Compound	Method	Remark	n-type Schottky barrier [eV]	p-type Schottky barrier [eV]
MoB(001)/SiS2(010)	r²SCAN+rVV10 with HSE06 band edges	this method failed a lab check: a barrier's change between two metals on one substrate	1.57	2.31
monolayer PtS2 on Nb(100)	r²SCAN+rVV10 with HSE06 band edges	the sheet didn't stay whole; this method failed a lab check: a barrier's change between two contacts, against spectra	2.111	0.539